Computed values

When a phosphorus atom occupying an oxygen lattice site (P_O) (site 5 of 5) in rhombohedral Zn2In2O5 in R3m, No. 160 (1 in 20) is calculated with PBEsol+SOC, the total magnetization of the cell is 1.003 μB, the maximum local spin moment is 0.257 μB and the highest atom-resolved orbital moment mL in absolute value is 0.001 μB.

We ran HSE12 on a zirconium atom occupying a tantalum lattice site (Zr_Ta) in orthorhombic TaIrSi in Pnma, No. 62 (1 in 8) and found that its N(E) within ~0.4 eV of EF is 0.189 states/eV per atom.

When cubic Ba2MgSbO6 in Fm-3m, No. 225 is calculated with r2SCAN+SOC, the N(E) within ~0.4 eV of EF is 0.657 states/eV per atom.

We ran MS-B86bl on tetragonal LaAg4Al2 in I4/mmm, No. 139 (remark: doubtful: it includes the strain energy of another functional's geometry) and found that its formation energy is -0.33 eV atom⁻¹.

When HfZr7N8O4 in Imm2 is calculated with HSE (remark: doubtful: two programs disagree under PBEsol), the calculated band-gap energy is 2.74 eV.

When a lead atom occupying a hafnium lattice site (Pb_Hf) (next to 2 C and 4 N) in tetragonal Hf3CN2 in P4/mmm, No. 123 (1 in 24) is calculated with r²SCAN (remark: doubtful), the substitution energy E_sub is 7.78 eV.

When rhombohedral InAl2BAs4 in R3m, No. 160 is calculated with GGA-PBEsol, the elastic stiffness constant C44 is 33.52 GPa, the Voigt-Reuss-Hill Poisson ratio ν_VRH is 0.290, the theoretical Vickers hardness (Hv, empirical model) is 5.365 GPa, the polycrystalline P-wave velocity is 5.134 km s⁻¹, the transverse acoustic velocity vT in polycrystalline form is 2.790 km s⁻¹ and the ΘD (elastic) is 331.8 K.

When tetragonal V2MnGeN in I4/mcm, No. 140 is calculated with HSE (remark: doubtful), the magnetic moment per atom is 0.42 μB/atom.

When a (10-10)-oriented surface of trigonal Ag2CrO2 in P-3m1, No. 164 (10.1 Å film) is calculated with r²SCAN, the mean nearest-neighbor separation is 2.044 Å, the z_max − z_min of the slab's atomic positions is 9.326 Å and the separation of the closest pair of atoms is 1.872 Å.

When a silicon atom occupying a carbon lattice site (Si_C) in hexagonal TiNbGaC in P-6m2, No. 187 (12.5% Si) is calculated with N12, the N(E) within ~0.4 eV of EF is 0.389 states/eV per atom.

When an arsenic atom occupying a phosphorus lattice site (As_P) (site 3 of 5) in orthorhombic InGa3AlP5 in Imm2, No. 44 (4% As) is calculated with r²SCAN, the calculated maximum gap around the Fermi energy is 1.692 eV and the calculated HOMO-LUMO gap is 1.692 eV.

We ran r2SCAN+D3(BJ) on monoclinic HfZrTiSe6 in Cm, No. 8 and found that its crystal density is 6.030 g/cm³, its mean nearest-neighbor separation is 2.610 Å, its lattice constant a is 13.85 Å, its cell length b is 3.698 Å, its c-axis length is 8.868 Å and its β (conventional cell) is 106.3 °.

When a neutral indium-on-platinum antisite defect (In_Pt) in trigonal Mg3RhPt2In3 in P31m, No. 157 (54-atom cell) is calculated with HSE, the N(E) within ~0.4 eV of EF is 0.327 states/eV per atom.

When a two-dimensional crystal of monoclinic Sn2GeSe6 in C2/m, No. 12 (2 layers) is calculated with PBEsol+D3, the E_vac − E_VBM is 5.69 eV.

When tetragonal Fe5Co3Pt2 in P4/mmm, No. 123 is calculated with HSE (remark: doubtful: it includes the strain energy of another functional's geometry), the formation energy is -0.42 eV atom⁻¹.

When tetragonal ScTa4Fe5 in P4/mmm, No. 123 is calculated with HSE, the N(E) within ~0.2 eV of EF is 0.355 states/eV per atom, the spin polarization near the Fermi level is 52.18 % and the maximum local spin moment is 1.970 μB.